With r²SCAN+rVV10//rev-vdW-DF2, we obtain for the reaction CH3N(CH)CH2* → CH3NCH2* + CH* on Al-terminated Ni2Al3(10-11) (remark: not checked against measurements) a reaction energy with each species adsorbed separately of -1.55 eV.
Calculations on the reaction Y-O + NH3 → Y-NH2 + H-O of one molecule with one Y-O bond in amorphous Y2O3 (at one 2.44 Å bond picked as typical, with the attacked Y bonded to 6 O, and the leaving O to 4 Y at angles of 100°, 106° and 142° to the bond) with PBE0-D3(BJ) on r²SCAN+rVV10 geometries (remark: the same calculation in r2SCAN+rVV10 missed its lab check on reaction energies; a learned potential made the glass; other bonds change too; the search is unsure in glasses with a metal; the attacked bond doesn't fully break; counted from a lower form of the glass) yield an energy change on reaction, starting from the free gas and the gas-free glass (negative when favoured) of 0.15 eV.
With RPBE//rev-vdW-DF2, we obtain for the reaction AlH2(hfac)* → AlH(hfac)* + H* on Al/Cu-terminated η2-CuAl(001) (axes b < c < a) (hfac: hexafluoroacetylacetonate) (remark: this method puts whole depositions too far uphill) a reaction energy with each species adsorbed separately of 0.07 eV.
With optB88-vdW//rev-vdW-DF2, we obtain for PFO(a) → PF(a) + O(a) on the Rh(100) facet (remark: not checked against measurements) a reaction energy with each species adsorbed separately of -0.28 eV.
Calculations on the reaction Cl(g) + H* → HCl(g) (abstraction by a radical) at a surface C atom on H-passivated diamond(111) (0.88 nm² cell) with HSE06-D3(BJ)//r²SCAN+rVV10 (remark: not checked against measurements) yield an E(separated products) − E(separated reactants) of -0.10 eV.
With RPBE//rev-vdW-DF2, we obtain for surface decomposition of CH3CHNCH3* to CH3CNCH3* + H* on the Al termination of NiAl(100) (remark: not checked against measurements) a reaction energy with each species adsorbed separately of -0.17 eV.
Calculations on the etch step (*F)(*P)(*PF)2InF2 → the surface without it + InF3(g) (InF3 leaving; once the site has reacted with 3 F2) on unpassivated InP(110) surface (1.47 nm² cell) with rev-vdW-DF2//r²SCAN+rVV10 (remark: not checked against measurements; it's only for a move to another site; other bonds change too) yield a ΔE_rxn (to adsorbed products) of 0.30 eV.
Calculations on the ZrBr4* → ZrBr3* + Br* step on Al-terminated D0₂₃-ZrAl3(110) with r²SCAN+rVV10//rev-vdW-DF2 (remark: this method puts whole depositions too far uphill) yield a reaction energy with each species adsorbed separately of 0.40 eV.
With RPBE//rev-vdW-DF2, we obtain for the reaction N2H4* → 2 NH2* on Mo(321) precovered with 1.2 PhEt per nm² (1.67 nm² cell, PhEt: ethylbenzene) (remark: not checked against measurements) a reaction energy with each species adsorbed separately of -3.76 eV.
Calculations on CH3C(CH2)O(a) → CH3C(CH)O(a) + H(a) on the W(110) facet with rev-vdW-DF2 (remark: not checked against measurements) yield a reaction energy with each species adsorbed separately of -0.57 eV.
With HSE06-D3(BJ)//r²SCAN+rVV10 with a ωB97M-V cluster correction, we obtain for the etch step (*Ge)Ge(OH)3 + HF(g) → *GeH + GeF(OH)3(g) (HF breaking the last Ge-Ge back bond; once the site has reacted with 2 H2O) on (111) surface of germanium with every outermost atom terminated by a single hydrogen atom (1.25 nm² cell) (remark: not checked against measurements; may include the relief of strain in an etched pit) a net energy change from isolated reactants to isolated products of -0.33 eV, an adsorbed product complex energy with respect to the isolated reactants of -0.80 eV and an E_des of the gaseous product of 0.47 eV.
Calculations on the reaction TaCl5* → TaCl4* + Cl* on Al-terminated Al3Ta(110) precovered with 4.3 I per nm² (1.4 nm² cell) with optB88-vdW//rev-vdW-DF2 (remark: this method puts whole depositions too far uphill; the layer rearranges into a higher form than its reference, and a lower one may exist; an adsorbed state may be short-lived) yield a reaction energy with each species adsorbed separately of 0.13 eV.